Within r²SCAN, Hf6ZrTiO2 (P4/mmm) is found to have an electronic DOS in a window of about ±0.2 eV centered on the Fermi energy of 0.692 states/eV per atom.
Within PBEsol, PdCrP (P6̄2m) (120° spin structure) is found to have an electronic DOS in a window of about ±0.2 eV centered on the Fermi energy of 0.855 states/eV per atom, a largest single-site spin moment (m_max) of 2.525 Bohr magnetons and a total energy with respect to the solution started from parallel spins of 148.7 meV per Cr atom.